Simulation summary

CCl₃F in Pnma by PBEsol+D3(BJ) (remark: doubtful) => hole mass (harmonic mean over directions) 3.572 m_e
C2N2S in Pbca, +3% biaxial strain in the (100) plane by RS-DDH => theoretical smallest direct gap 6.773 eV
C₁₀H₆I₆N₂O₂ in P1̄ by DD-PBE0 => theoretical band gap 2.92 eV
Pd₂Pt₆In in Imm2, (100)-plane biaxial strain: +2.25% by r²SCAN => volume 15.7 Å³ per atom
palmierite-type Ba₃Nb₂O₈ by r²SCAN => hole mass (harmonic mean over directions) 1.711 m_e
Pb₅ZnSe₆ in C2/m, ε_[001] = +1%, uniaxial by r²SCAN (remark: doubtful) => mean electron mass 0.19 electron masses
AgSc2CSn in P4/mmm, on the lattice of MgSc2CSn by GGA-PBEsol => theoretical band gap 0.00 eV
IrCo₂CuAl₄ in R3̄m by PET-OMat-S (machine-learned potential) => shear modulus (Hill average) 57.38 GPa, Young's modulus (Hill average) 154.2 GPa, elastic constant C11 286.4 GPa, elastic constant C12 118.7 GPa, elastic constant C13 88.31 GPa, elastic constant C33 321.9 GPa
rhombohedral BiFeO₃ in R3c, (112̄0)-plane biaxial strain: +1% by mTASK => net moment 0.00 μB per atom [experimental value: BiFeO3 (perovskite): saturation moment per atom 0.01 μB (in a saturating field, 5 K, weak ferromagnetism of canted antiferromagnet, epitaxial film, SQUID magnetometry)]
MgPt₅Sn in P4/mmm by PET-OMat-S (machine-learned potential) (remark: without LO-TO splitting) => top optical phonon 264 cm⁻¹
PbZn₂O₃ in Immm by r²SCAN => mean electron mass 0.86 electron masses
Cs₂LuScSe₄ in R3̄m by HSE => density 5.480 g/cm³, mean distance to the nearest neighbour 2.993 Å, lattice constant a 4.115 Å, lattice constant c 49.69 Å, mean distance from the Se site to its 3 nearest neighbours 2.805 Å